Simulation summary

1. AgSnSb in F-43m, +2.25% uniaxial strain along [001]: HISS+SOC energy relative to the unstrained cell 1.976 meV/atom, uniaxial stress, positive in tension 1.046 GPa
2. PtSSn in Pca2_1, no. 29: r²SCAN lowest optical phonon at the zone centre (negative if imaginary) 88.10 cm⁻¹, mean lattice thermal conductivity at 300 K 12.70 W/(m K), mean lattice thermal conductivity at 300 K with a single isotope of each element 13.17 W/(m K)
3. BiCaN in Pmmn, no. 59: PET-OMAD-S (machine-learned potential) (remark: without LO-TO splitting) highest zone-center phonon frequency 530 cm⁻¹
4. Cu2HgPbS4 in I-42m, -1% biaxial strain in the (001) plane: r²SCAN (remark: without LO-TO splitting) highest zone-center phonon frequency 297 cm⁻¹
5. Co2MgMn in P4/mmm, no. 123, under biaxial strain of -1.5% in the (001) plane: PBEsol (remark: without LO-TO splitting) highest zone-center phonon frequency 306 cm⁻¹
6. BaEuGe4Ir2Ru2 in C222, no. 21: r²SCAN volume 19.6 Å³ per atom
7. BiHAt2 in P63/mmc: r²SCAN+D3(BJ) formation energy -0.19 eV per atom
8. Cd2MgO4Zn in Imma, no. 74: r²SCAN mean electron effective mass 0.20 electron masses
9. Mg3Te5Zn2 in I-4m2, no. 119, ε_[001] = +2.25%, uniaxial: mBEEF uniaxial stress, positive in tension 0.862 GPa
10. BiIK2O6 in Fm-3m, no. 225: MACE-MPA-0 (machine-learned potential) longitudinal speed of sound in a polycrystal 5.513 km/s, transverse speed of sound in a polycrystal 3.066 km/s, elastic Debye temperature 408.7 K
11. F6PbSr in R-3, no. 148, +4.5% shear, axes [1-100] and [11-20]: PBEsol energy relative to the unstrained cell 1.417 meV/atom, shear stress 0.473 GPa
12. Cl6InScTl2 in R3, no. 146: HSE06 formation energy -1.56 eV per atom